Computed values

According to PBEsol, A15 Cr3Ir (+1.6% uniaxial strain along [110]) has an electronic DOS in a window of about ±0.2 eV centered on the Fermi energy of 1.494 states/eV per atom, an energy difference ΔE with respect to the unstrained lattice of 2.617 meV per atom and a longitudinal stress in uniaxial tension (+) or compression (−) of 4.335 GPa.
According to PBE, NbWS4 in P-6m2, hexagonal has an electronic DOS in a window of about ±0.2 eV centered on the Fermi energy of 0.451 states/eV per atom.
At the rSCAN level, CrMn2AlN in P4/mmm, tetragonal (on the lattice of CrMn2GaN) shows an electronic DOS in a window of about ±0.2 eV centered on the Fermi energy of 0.599 states/eV per atom, a spin polarisation near the Fermi level of -16.61 % and a maximum atom-resolved spin moment of 2.491 μB.
At the rSCAN level, auricupride (AuCu3) shows an electronic DOS in a window of about ±0.2 eV centered on the Fermi energy of 0.272 states/eV per atom.
According to LDA, MnPtAgGa in F-43m has an electronic DOS in a window of about ±0.2 eV centered on the Fermi energy of 0.495 states/eV per atom, an average Fermi velocity of 5.545 10⁵ m/s, a spin polarisation near the Fermi level of -27.11 % and a maximum atom-resolved spin moment of 3.416 μB.
At the revPBE level, TiAgAl2 in P4/mmm, tetragonal (at 1.5 GPa) shows an electronic DOS in a window of about ±0.2 eV centered on the Fermi energy of 0.490 states/eV per atom and an average Fermi velocity of 4.523 10⁵ m/s.
At the PBEsol level, Ag5NiSn2 in Pmm2, orthorhombic (+4.5% shear strain between [001] and [010]) shows an electronic DOS in a window of about ±0.2 eV centered on the Fermi energy of 0.350 states/eV per atom, an energy difference ΔE with respect to the unstrained lattice of 2.368 meV per atom and a shear stress τ of 1.006 GPa.
At the PBE level, Cr (chromium) in Im-3m, cubic shows an electronic DOS in a window of about ±0.2 eV centered on the Fermi energy of 0.686 states/eV per atom, an average Fermi velocity of 5.231 10⁵ m/s, an orientationally averaged unscreened plasma frequency of 6.973 eV and a direction-averaged ρλ of 6.111 10⁻¹⁶ Ω m².